According to r²SCAN+U, FeOF (No. 14) has a ΔE_hull of 10 meV/atom and a D_calc of 4.52 g/cc. When FeOF (rutile, P42/mnm) is measured, the density is 4.53 g/cm³ (directly observed density).